At the r²SCAN level, BaZn2AlSn (space group I4mm) shows a plasma energy of 4.48 eV, a Fermi-surface rms average of vF of 7.44 ×10⁵ m/s, a ρλ of 19.0 ×10⁻¹⁶ Ω m², a smallest principal plasma frequency of 4.14 eV, a maximum Drude plasma frequency of 4.65 eV and a resistivity × MFP along the best axis of 18.4 ×10⁻¹⁶ Ω m². According to r²SCAN, monoclinic NiPtSn (space group P21/m) has a plasma energy of 4.39 eV, a Fermi-surface rms average of vF of 4.54 ×10⁵ m/s, a ρλ of 12.7 ×10⁻¹⁶ Ω m², a smallest principal plasma frequency of 4.13 eV, a maximum Drude plasma frequency of 4.75 eV and a resistivity × MFP along the best axis of 11.6 ×10⁻¹⁶ Ω m². According to r²SCAN, orthorhombic SrGaGe (space group Imm2) has a plasma energy of 3.79 eV, a Fermi-surface rms average of vF of 6.13 ×10⁵ m/s, a ρλ of 22.3 ×10⁻¹⁶ Ω m², a smallest principal plasma frequency of 2.60 eV, a maximum Drude plasma frequency of 4.45 eV and a resistivity × MFP along the best axis of 16.4 ×10⁻¹⁶ Ω m². According to r²SCAN, hexagonal BaSn5 (space group P6/mmm) has a plasma energy of 6.53 eV, a Fermi-surface rms average of vF of 10.8 ×10⁵ m/s, a ρλ of 13.2 ×10⁻¹⁶ Ω m², a smallest principal plasma frequency of 3.20 eV, a maximum Drude plasma frequency of 7.68 eV and a resistivity × MFP along the best axis of 9.98 ×10⁻¹⁶ Ω m². According to r²SCAN, tetragonal Zr5Mn4Zn (space group P4/mmm) has a plasma energy of 2.99 eV, a Fermi-surface rms average of vF of 3.45 ×10⁵ m/s, a ρλ of 20.4 ×10⁻¹⁶ Ω m², a smallest principal plasma frequency of 1.07 eV, a maximum Drude plasma frequency of 3.59 eV and a resistivity × MFP along the best axis of 14.4 ×10⁻¹⁶ Ω m². According to r²SCAN, tetragonal LaEuPd4Si4 (space group P4/mmm) has a plasma energy of 3.73 eV, a Fermi-surface rms average of vF of 3.91 ×10⁵ m/s, a ρλ of 15.5 ×10⁻¹⁶ Ω m², a smallest principal plasma frequency of 3.68 eV, a maximum Drude plasma frequency of 3.82 eV and a resistivity × MFP along the best axis of 14.0 ×10⁻¹⁶ Ω m². According to r²SCAN, YCo2ZnGe2 (space group P-3m1) has a plasma energy of 2.96 eV, a Fermi-surface rms average of vF of 3.15 ×10⁵ m/s, a ρλ of 19.5 ×10⁻¹⁶ Ω m², a smallest principal plasma frequency of 2.04 eV, a maximum Drude plasma frequency of 3.32 eV and a resistivity × MFP along the best axis of 16.1 ×10⁻¹⁶ Ω m². At the r²SCAN level, tetragonal LuCu4Al8 (space group I4/mmm) shows a plasma energy of 4.49 eV, a Fermi-surface rms average of vF of 6.67 ×10⁵ m/s, a ρλ of 17.2 ×10⁻¹⁶ Ω m², a smallest principal plasma frequency of 4.43 eV, a maximum Drude plasma frequency of 4.61 eV and a resistivity × MFP along the best axis of 15.9 ×10⁻¹⁶ Ω m².